Computed values

Formula; System; Theory; Remark; Result
Cl-terminated Si(111) (one Cl per top-layer Si atom); "surface Si atom (bonded to 3 Si, and to F of the adsorbate; 1.3 Å below the adsorbate-free surface's top heavy atom) beside reacted F2 (split into 2 × F (on Si)), 0.87 nm⁻² coverage"; r2SCAN ΔSCF on r2SCAN+rVV10 geometries; other products may be lower; "Si 2p3/2 binding energy (referenced to the vacuum level of the adsorbate-free surface, calibrated to one measured line) 105.81 eV; Si 2p3/2 binding energy shift relative to the substrate peak 0.75 eV; initial-state contribution to the substrate-referenced silicon 2p3/2 binding-energy shift 0.22 eV; Si 2p3/2 final-state shift vs. the substrate line 0.53 eV"
bare C54-TiSi2(001); "surface Si atom (bonded to 2 Si and 4 Ti, and to Si of the adsorbate; 0.1 Å above the adsorbate-free surface's top heavy atom) beside reacted SiMe2Cl2 (split into C2H6ClSi (on Si and Ti) and Cl (on Ti)), coverage 0.64 per nm²"; RPBE ΔSCF on r2SCAN+rVV10 geometries; "its lab check passed, but had no case like this; the thin slab distorts; the surface is metastable, as it has a lower form; other products may be lower"; "Si 2p3/2 BE (vs. EF, one-point calibration to experiment) 99.29 eV; Si 2p3/2 binding energy shift relative to the substrate peak 0.21 eV"
bare (1̄11) surface of monoclinic HfO₂; Si atom (bonded to 3 Cl and Si) of intact adsorbed Si2Cl6, 0.76 nm⁻² coverage; HSE06 ΔSCF on r2SCAN+rVV10 geometries; "its lab check passed, but had no case like this; at best metastable, as a reacted form is lower"; Si 2p3/2 binding energy (referenced to the vacuum level of the adsorbate-free surface, calibrated to one measured line) 107.75 eV
bare (0001) face of beta-Si₃N₄; "surface Si atom (bonded to 3 N, and to F of the adsorbate; 0.4 Å below the adsorbate-free surface's top heavy atom) beside intact adsorbed SF6, 0.67 nm⁻² coverage"; r2SCAN ΔSCF on r2SCAN+rVV10 geometries; "its lab check passed, but had no case like this; the surface is metastable, as it has a lower form; at best metastable, as a reacted form is lower"; "Si 2p3/2 binding energy (referenced to the vacuum level of the adsorbate-free surface, calibrated to one measured line) 107.59 eV; Si 2p3/2 binding energy shift relative to the substrate peak 0.78 eV; initial-state contribution to the substrate-referenced silicon 2p3/2 binding-energy shift 0.71 eV; Si 2p3/2 final-state shift vs. the substrate line 0.07 eV"
clean NiSi(010) surface (indexed in Pnma with b as the shortest axis); "surface Si atom (bonded to 4 Ni and Si, and to Hf of the adsorbate; 0.2 Å above the adsorbate-free surface's top heavy atom) beside intact adsorbed Hf(NMe2)4, 0.44 nm⁻² coverage"; PBEsol ΔSCF on r2SCAN+rVV10 geometries; "its lab check passed, but had no case like this; the thin slab distorts; the surface is metastable, as it has a lower form; partly dissociated, with a bond stretched by over 18%"; "Si 2p3/2 BE (vs. EF, one-point calibration to experiment) 98.95 eV; Si 2p3/2 binding energy shift relative to the substrate peak -0.82 eV"